First-principles data

Calculations on Cd at the C position (Cd_C) in 4H-silicon carbide (4H polytype, hexagonal (h) C site, neutral, 2 unpaired electrons, 1e20 defects/cm³, averaged over directions) with HSE06 (partly with r2SCAN force constants) + T-matrix and Boltzmann transport (remark: the same calculation in r2SCAN missed its lab check; leaves out scattering by the defect's spin or reorientation; from a small supercell, whose images affect the defect strongly) yield a relative reduction in κph (300 K) of 74 % and a 300 K thermal resistivity rise due to defects of 5.9 m K/kW.

Calculations on Cr on Ga's site in zinc-blende GaAs (space group F-43m) (neutral, 3 unpaired electrons, 1e20 defects/cm³) with HSE06 (partly with r2SCAN force constants) + T-matrix and Boltzmann transport (remark: the same calculation in r2SCAN missed its lab check; leaves out scattering by the defect's spin or reorientation; rough, as its electronic state depends on the k-points; rough, as an atom is too loosely held to be harmonic) yield a relative reduction in κph (300 K) of 64 % and a 300 K thermal resistivity rise due to defects of 39 m K/kW.